[r²SCAN] TaNbO5 (P2/m), As substituting for O (site 5 of 6), 10% As: b-axis length = 3.510 angstrom, lattice parameter c = 12.71 angstrom, mean distance between the dopant and its 2 nearest neighbours = 2.616 angstrom
[GGA-PBEsol] Zr₂GeSi₃ (C2) (remark: doubtful): b-axis length = 8.673 angstrom
[GGA-PBEsol] SiO2 (Ima2), N substituting for O (site 3 of 3), 12.5% N (remark: doubtful): b-axis length = 8.574 angstrom
[GGA-PBEsol] InGa₃O₆ (Cm): b-axis length = 3.175 angstrom, lattice parameter β (conventional cell) = 108.5 deg